First-principles data

NbZr4Mg3N8 (R-3m, rhombohedral); r²SCAN; 555 nm reflectivity contrast between light polarizations 15 points
AgCuZnGaS4 (I-4); r2SCAN+rVV10; calculated E_gap 0.0 eV
Ti4Gd3SbO14 (P21, monoclinic), temperature: 300; r2SCAN+U (remark: without scattering by spins); lattice thermal conductivity along the most conductive direction at 300 K (BTE, r2SCAN+U) 3.35 W/mK; average lattice thermal conductivity of the isotopically pure crystal at 300 K (BTE, r2SCAN+U) 2.60 W/mK; a-axis lattice thermal conductivity κ_lat at 300 K (r2SCAN+U, phonon BTE) 3.35 W/mK; lattice thermal conductivity along the b axis at 300 K (BTE, r2SCAN+U) 2.35 W/mK; c-axis lattice thermal conductivity at 300 K from the Boltzmann transport equation with r2SCAN+U 2.12 W/mK
ThLiSbO (P4/nmm, tetragonal); r²SCAN; mean atomic volume 20 A^3/atom
CeBaAs2 (Fd-3m, cubic); r²SCAN; magnetization M 0.0 μ_B/atom
Ba4As2Se (I-42d); r2SCAN+rVV10; mean atomic volume 35 A^3/atom
magnesium tungstate (C2/m, monoclinic); r2SCAN+U; formation energy -2.6 eV atom⁻¹ [measured: MgWO4 (P2/c): formation enthalpy = -1518 kJ/mol]
α-NF3 (Pnma), (031) surface; r2SCAN+rVV10; surface formation energy 0.1 J/m^2
Ti2CuZn (Fm-3m); r²SCAN; formation energy -0.1 eV atom⁻¹
Zn3Ta (Pm-3m, cubic), spin-orbit: if heavy; the Boltzmann equation for a metal (r2SCAN, scaled by Ziman's formula, with PBEsol's spin-orbit correction); r2SCAN Ziman electron-phonon resistivity at 77 K, SOC-corrected where applicable 1.95 μΩ·cm
huntite CaMg3C4O12; r²SCAN; mass density 2.89 g/cm^3; decomposition energy ΔEd (compound minus competing phases) 5 meV per atom; E_coh per atom 5.85 eV atom⁻¹ [measured: density = 2.88 g/cm³ (huntite, X-ray)]
NdNa3Cl6 (R3, rhombohedral); r2SCAN+rVV10; mean atomic volume 26 A^3/atom
CrVO4-type InPO4 (Cmcm); r²SCAN; mass density 4.78 g/cm^3; decomposition energy ΔEd (compound minus competing phases) -60 meV per atom; E_coh per atom 5.09 eV atom⁻¹ [measured: density = 4.828 g/cm³ (orthorhombic)]
Cu3MgS8 (R-3); r²SCAN; mass density 3.88 g/cm^3; decomposition energy ΔEd (compound minus competing phases) 38 meV per atom; E_coh per atom 3.46 eV atom⁻¹; DOS(EF) 0.43 per eV per atom
Ga4Zn2Ba3 (Cmmm, orthorhombic), spin-orbit: if heavy; r2SCAN with the coupling to phonons; γ (r2SCAN, with SOC correction if any) 23.75 mJ/(mol K²)
ErHgSn (P63/mmc), (10-12) surface; r²SCAN; surface formation energy 1.0 J/m^2
Mn3Ag4O8 (P4132, cubic); r²SCAN; formation energy -1.2 eV atom⁻¹
ZnCdSb2 (P21/c, monoclinic); derived from AMSET without the carriers' screening of phonons (r2SCAN's bands fitted to HSE06's, with spin-orbit coupling), and from the phonons' Boltzmann equation (r2SCAN); figure of merit zT at 600 K and optimal hole doping, with κl scaled from its 300 K value 1.36
vanadium aluminum carbide MAX phase; r²SCAN; modulus of rigidity 139 GPa; E 333 GPa [measured: shear modulus = 116 GPa, Young's modulus = 277 GPa (polycrystal, sound velocity)]
Co2CaO4 (P21/m, monoclinic), temperature: 300; r2SCAN+rVV10; c-axis lattice thermal conductivity at 300 K from the Boltzmann transport equation with r2SCAN 17.82 W/mK
CuGeAsTe (P21/c); r2SCAN+rVV10; mean atomic volume 24 A^3/atom
Li2Ga3AlAs2Te4 (Cm); r2SCAN+rVV10; formation energy -0.6 eV atom⁻¹
Sn4GaInK2 (Cc, monoclinic); r²SCAN; modulus of rigidity 28 GPa
Pd6PH2 (Pmma, orthorhombic), spin-orbit: if heavy; r²SCAN; r2SCAN logarithmically averaged phonon energy ħω_log, with the spin-orbit coupling correction if any 24.2 meV; intrinsic London penetration depth from r²SCAN, with any correction for spin-orbit coupling 59 nm; ξ_clean (r²SCAN, incl. spin-orbit coupling correction, if any) 58 nm; r2SCAN pairing gap variation over the Fermi surface, with spin-orbit correction if any 156 %; λ⟨ω²⟩ (r2SCAN, with any SOC correction) 873 meV²
TaWPS (Pmm2); r²SCAN; magnetization M 0.0 μ_B/atom
Bi2SbS3 (P-3m1, trigonal), temperature: 300, bands: hse06, doping: 20; Boltzmann transport at a constant relaxation time (r2SCAN's bands fitted to HSE06's, with spin-orbit coupling); n-type Seebeck coefficient S (CRTA, n = 10²⁰ cm⁻³, T = 300 K) -5 μV/K; transport effective mass of electrons for n = 10²⁰ cm⁻³ at 300 K 0.48 mₑ; Nv*K* for electrons (n = 10²⁰ cm⁻³, T = 300 K) 0.8; thermopower at 300 K for hole doping of 10²⁰ cm⁻³ within the constant scattering time approximation 13 μV/K; hole conductivity effective mass m*c (p = 10²⁰ cm⁻³, T = 300 K) 1.02 mₑ; p-type Fermi surface complexity factor Nv*K* at 10²⁰ cm⁻³ and 300 K 1.9
indium nitride (P42/mnm, tetragonal); r²SCAN; calculated E_gap 0.1 eV [measured: InN (phase not stated): band gap = 0.7 eV (typical value)]
YSb2O4Cl(001) surface (P4212, tetragonal); r²SCAN; IP 6.5 eV
BiKCs2F6 (Fm-3m, cubic); r2SCAN+rVV10; formation energy -2.9 eV atom⁻¹
Ag2MgF8 (P21/c); HSE; calculated minimum vertical gap between the valence and conduction bands 3.21 eV
W4Sn3S14 (P312, trigonal), spin-unpolarized; HSE06+D3; calculated E_gap 1.0 eV
Mo4CoMgO8 (F-43m, cubic); r2SCAN+U; mass density 5.83 g/cm^3; decomposition energy ΔEd (compound minus competing phases) 5 meV per atom